Simulation summary

With r²SCAN, we obtain for an O atom (neighbours In at 2.03 Å (which has 4 O), In at 2.04 Å (4 O), In at 2.12 Å (6 O); 1.82 Å from the defect) at an O vacancy (charge +2; the missing O was bonded to 3 In and 1 Ga; nearest metals In at 2.3 Å, Ga at 2.4 Å, In at 2.5 Å, In at 3.2 Å and Ga at 3.5 Å) in amorphous In-Ga mixed oxide with a molar In-to-Ga ratio of 2:1 (remark: not checked against measurements; a learned potential made the glass; without the cell's charged background, about 0.2 eV higher per unit of positive charge; with the core hole its sign may differ) an O 1s XPS binding energy shift (initial-state approximation) referenced to the mean of all O sites in the defect-free film of 0.66 eV and an O 1s BE shift (initial state only, same atom, defective minus pristine) of 0.77 eV.

With r²SCAN, we obtain for an O atom (bonded to 2 In and 1 Ga; 3.85 Å from the defect) at two interstitial H from a split H2 (charge 0; as one H on metal and a hydroxyl; the metals nearest to either H are In at 1.8 Å, Ga at 2.3 Å, In at 2.7 Å, In at 2.7 Å and In at 2.8 Å) in amorphous In-Ga mixed oxide with a molar In-to-Ga ratio of 1:1 (remark: not checked against measurements; a learned potential made the glass; with the core hole its sign may differ) an O 1s XPS binding energy shift (initial-state approximation) referenced to the mean of all O sites in the defect-free film of -0.46 eV and an O 1s BE shift (initial state only, same atom, defective minus pristine) of -0.10 eV.

With r²SCAN, we obtain for an O atom (bonded to 3 Ga; 1.93 Å from the defect) at an O vacancy (charge +2; the missing O was bonded to 3 Ga; nearest metals Ga at 2.2 Å, Ga at 2.6 Å, Ga at 2.9 Å, Ga at 3.1 Å and Ga at 3.1 Å) in amorphous In-Ga mixed oxide with a molar In-to-Ga ratio of 1:5 (remark: not checked against measurements; a learned potential made the glass; without the cell's charged background, about 0.2 eV higher per unit of positive charge; with the core hole its sign may differ) an O 1s XPS binding energy shift (initial-state approximation) referenced to the mean of all O sites in the defect-free film of 1.05 eV and an O 1s BE shift (initial state only, same atom, defective minus pristine) of 0.69 eV.

With r²SCAN, we obtain for an O atom (bonded to 4 Ga; to 3 Ga without the defect; 2.90 Å from the defect) at an O vacancy with one H 2.9 Å away (charge -1; as H on metal; the missing O was bonded to 3 Ga; the metals nearest to the vacant site are Ga at 1.6 Å, Ga at 1.6 Å, Ga at 2.1 Å, Ga at 3.4 Å and Ga at 3.4 Å) in amorphous Ga-Zn mixed oxide with a molar Ga-to-Zn ratio of 5:1 (remark: not checked against measurements; a learned potential made the glass; metals trap two of the electrons; without the cell's charged background, about 0.2 eV higher per unit of positive charge; with the core hole its sign may differ) an O 1s XPS binding energy shift (initial-state approximation) referenced to the mean of all O sites in the defect-free film of 0.24 eV and an O 1s BE shift (initial state only, same atom, defective minus pristine) of -0.01 eV.

Calculations on an O atom (bonded to 1 In and 3 Ga; to 1 In and 2 Ga without the defect; 3.00 Å from the defect) at an O vacancy (charge 0; the missing O was bonded to 2 In and 2 Ga; nearest metals In at 1.9 Å, Ga at 1.9 Å, Ga at 2.4 Å, In at 2.4 Å and In at 3.6 Å) in amorphous InGaZnO_x (In/Ga/Zn molar ratio 2/3/1) with r²SCAN (remark: not checked against measurements; a learned potential made the glass; with the core hole its sign may differ) yield an O 1s XPS binding energy shift (initial-state approximation) referenced to the mean of all O sites in the defect-free film of -0.37 eV and an O 1s BE shift (initial state only, same atom, defective minus pristine) of -0.27 eV.

Calculations on an O atom (bonded to 3 In; to 4 In without the defect; 3.53 Å from the defect) at interstitial H (charge -1; as a hydroxyl; nearest metals In at 2.6 Å, Ga at 2.6 Å, In at 2.6 Å, In at 2.6 Å and Ga at 2.9 Å) in amorphous InGaZnO_x (In/Ga/Zn molar ratio 3/2/1) with r²SCAN (remark: not checked against measurements; a learned potential made the glass; it may ionize in a larger cell; metals trap two of the electrons, and in HSE06 such forms are almost never as stable as charge +1; without the cell's charged background, about 0.2 eV higher per unit of positive charge; with the core hole its sign may differ) yield an O 1s XPS binding energy shift (initial-state approximation) referenced to the mean of all O sites in the defect-free film of -0.35 eV and an O 1s BE shift (initial state only, same atom, defective minus pristine) of -0.61 eV.

With r²SCAN, we obtain for an O atom (bonded to 1 Ga and 2 Zn; 3.74 Å from the defect) at an O vacancy (charge +2; the missing O was bonded to 1 Ga and 3 Zn; nearest metals Zn at 2.3 Å, Zn at 2.4 Å, Zn at 2.7 Å, Ga at 3.0 Å and Ga at 3.5 Å) in amorphous Ga-Zn mixed oxide with a molar Ga-to-Zn ratio of 1:2 (remark: not checked against measurements; a learned potential made the glass; without the cell's charged background, about 0.2 eV higher per unit of positive charge; with the core hole its sign may differ) an O 1s XPS binding energy shift (initial-state approximation) referenced to the mean of all O sites in the defect-free film of 0.20 eV and an O 1s BE shift (initial state only, same atom, defective minus pristine) of 0.11 eV.

Calculations on an O atom (bonded to 3 Ga; 3.60 Å from the defect) at interstitial H (charge +1; as a hydroxyl; nearest metals Ga at 2.4 Å, Ga at 2.5 Å, Ga at 2.5 Å, Ga at 2.6 Å and Ga at 3.0 Å) in Ga2O3 (amorphous) with r²SCAN (remark: not checked against measurements; a learned potential made the glass; without the cell's charged background, about 0.2 eV higher per unit of positive charge; with the core hole its sign may differ) yield an O 1s XPS binding energy shift (initial-state approximation) referenced to the mean of all O sites in the defect-free film of -0.21 eV and an O 1s BE shift (initial state only, same atom, defective minus pristine) of 0.27 eV.

With r²SCAN, we obtain for an O atom (bonded to 3 Ga; to 1 In and 3 Ga without the defect; 2.57 Å from the defect) at interstitial H (charge -1; as H on metal; nearest metals Ga at 1.6 Å, In at 2.1 Å, Ga at 2.8 Å, Ga at 2.8 Å and Ga at 2.8 Å) in amorphous In-Ga mixed oxide with a molar In-to-Ga ratio of 1:2 (remark: not checked against measurements; a learned potential made the glass; usually not the lowest form at this charge; without the cell's charged background, about 0.2 eV higher per unit of positive charge; with the core hole its sign may differ) an O 1s XPS binding energy shift (initial-state approximation) referenced to the mean of all O sites in the defect-free film of 0.41 eV and an O 1s BE shift (initial state only, same atom, defective minus pristine) of -0.30 eV.

Calculations on an O atom (bonded to 1 In, 1 Ga and 2 Zn; 2.75 Å from the defect) at interstitial H (charge -1; as a hydroxyl; nearest metals In at 2.4 Å, In at 2.6 Å, Zn at 2.6 Å, Zn at 2.8 Å and Ga at 2.9 Å) in amorphous InGaZnO4 (cooled at 270 K/ps) with r²SCAN (remark: not checked against measurements; a learned potential made the glass; it may ionize in a larger cell; metals trap two of the electrons, and in HSE06 such forms are almost never as stable as charge +1; includes a lasting rearrangement of the glass; without the cell's charged background, about 0.2 eV higher per unit of positive charge; with the core hole its sign may differ) yield an O 1s XPS binding energy shift (initial-state approximation) referenced to the mean of all O sites in the defect-free film of 0.20 eV and an O 1s BE shift (initial state only, same atom, defective minus pristine) of -0.07 eV.

Calculations on an O atom (bonded to 1 In, 1 Ga and 1 Zn; 3.75 Å from the defect) at an O vacancy (charge 0; the missing O was bonded to 1 Ga and 2 Zn; nearest metals Zn at 1.5 Å, Ga at 1.7 Å, Zn at 1.9 Å, Ga at 3.2 Å and In at 3.6 Å) in amorphous InGaZnO_x (In/Ga/Zn molar ratio 1/4/1) with r²SCAN (remark: not checked against measurements; a learned potential made the glass; includes a lasting rearrangement of the glass; with the core hole its sign may differ) yield an O 1s XPS binding energy shift (initial-state approximation) referenced to the mean of all O sites in the defect-free film of 0.08 eV and an O 1s BE shift (initial state only, same atom, defective minus pristine) of -0.10 eV.

With r²SCAN, we obtain for an O atom (neighbours Zn at 1.96 Å (which has 4 O), Zn at 2.05 Å (4 O), In at 2.15 Å (6 O), In at 2.21 Å (6 O)) in amorphous InGaZnO_x (In/Ga/Zn molar ratio 3/1/1) (non-defective cell, melt-quench realization 5) (remark: not checked against measurements; a learned potential made the glass) an O 1s XPS binding energy shift (initial-state approximation) referenced to the mean of all O sites in the defect-free film of -0.39 eV.